DFT results

Task: estimate the r²SCAN and r²SCAN+rVV10 result for Ba2MgP2 in Cmc2_1.
Answer: ωLO,max 335 cm⁻¹